When gaseous SiMe2(NC4H8) (name: dimethyl(pyrrolidino)silicon) is calculated with ωB97M-V//ωB97X-D3(BJ), the root-mean-square radius of the orbital emptied by vertical ionization is 1.9 Å.
When tricarbonyl(trimethylenemethane)ruthenium adsorbed on a full inhibitor layer of acetic acid (bound by AcOH + OH* → C2H3O2* + H2O; 6.7 per nm²), less one molecule per cell, on amorphous HfO2 surface bearing 6.7 OH groups per nm² (surface cell area 1.19 nm²) is calculated with r2SCAN+rVV10 (remark: not checked against measurements; one patch of a glass that a learned potential made), the molecular adsorption energy (negative if bound) is -0.52 eV.
When an O atom (neighbours Ga at 1.88 Å (which has 3 O), In at 2.10 Å (5 O), In at 2.14 Å (5 O); 2.59 Å from the defect) at an O vacancy holding one H (charge -1; as H on metal; the missing O was bonded to 3 In; nearest metals Ga at 1.6 Å, In at 2.1 Å, In at 2.1 Å, In at 2.2 Å and In at 3.9 Å) in amorphous indium gallium zinc oxide with an atomic ratio of In:Ga:Zn = 10:1:1 is calculated with LAK ΔSCF on r2SCAN geometries (remark: not checked against measurements; a learned potential made the glass; it may ionize in a larger cell; metals trap two of the electrons, and in HSE06 such forms are almost never as stable as charge +1; without the cell's charged background, about 0.2 eV higher per unit of positive charge), the core-level O 1s binding-energy shift (relative to its element's mean in the defect-free film) is -0.42 eV.
When the reaction O-[C4H12NSi]* + Hf(NMe2)4 → O-Hf(NMe2)3* + [C4H12NSi]NMe2 (Hf(NMe2)4 = tetrakis(dimethylamido)hafnium) at a full inhibitor layer of bis(dimethylamino)dimethylsilane (bound by SiMe2(NMe2)2 + H* → SiC4H12N* + C2H7N; 0.7 per nm²) on methylated a-SiO2 slab modeling SiOCH, bearing 2.8 Si-CH3 groups and 1.4 OH groups per nm² (1.45 nm² supercell, gas pressure 10 Pa) is calculated with transition-state theory on ωB97M-V//r2SCAN+rVV10 (remark: not checked against measurements; one patch of a glass that a learned potential made; the slab may have a lower form; with estimated vibrations), the log10 of the net rate per site in s⁻¹, ignoring competing reactions (150 °C) is -19.4, the log10 of the net rate per site in s⁻¹, ignoring competing reactions (250 °C) is -16.8 and the log10 of the net rate per site in s⁻¹, ignoring competing reactions (350 °C) is -14.9.